Computed values

r²SCAN predicts that SrAcTl2 [Fm-3m] has a mean atomic volume of 34.4 Å³/atom.